Ta3NbW4 (space group P4/mmm) | DFT-PBEsol | lowest q = 0 optical phonon frequency ν_opt (minus sign if imaginary): 52.95 cm⁻¹ | basal-plane resistivity due to electron-phonon scattering at room temperature: 5.341 μΩ·cm | phonon resistivity ρph parallel to c at room temperature: 6.429 μΩ·cm | total EPC strength λ: 0.345 | average distance an electron travels between collisions at room temperature: 13.49 nm
NiAs-type AlAs (space group P63/mmc), -1% uniaxial strain along [0001] | AM05 | lowest q = 0 optical phonon frequency ν_opt (minus sign if imaginary): 164.3 cm⁻¹
tetragonal ordered NaIn0.5Ga0.5S2 (space group I-4) | PET-OMAD-S (machine-learned potential) | lowest q = 0 optical phonon frequency ν_opt (minus sign if imaginary): 78.47 cm⁻¹
tetragonal ordered In0.25Al0.75P (space group P-4m2), at 1 GPa | DFT-r2SCAN | lowest q = 0 optical phonon frequency ν_opt (minus sign if imaginary): 80.74 cm⁻¹ | κl,avg (300 K): 35.95 W/(m K) | κL perpendicular to c at room temperature: 43.38 W/(m K) | lattice thermal conductivity parallel to c (300 K): 21.09 W/(m K) | average lattice thermal conductivity of the isotopically pure crystal at room temperature: 36.01 W/(m K)
tetragonal TiPtAuCu (space group I-4m2) | PET-MAD-S 1.6 (machine-learned potential) | lowest q = 0 optical phonon frequency ν_opt (minus sign if imaginary): 91.28 cm⁻¹
NbW4Mo (space group P3m1) | PET-OMat-S (machine-learned potential) | lowest q = 0 optical phonon frequency ν_opt (minus sign if imaginary): 148.9 cm⁻¹
tetragonal ScZrSi2As2 (space group P4mm) | DFT-HSE06 | lowest q = 0 optical phonon frequency ν_opt (minus sign if imaginary): 77.54 cm⁻¹
ZnIn2 (space group I4/mcm) | PET-OMat-S (machine-learned potential) | lowest q = 0 optical phonon frequency ν_opt (minus sign if imaginary): 20.89 cm⁻¹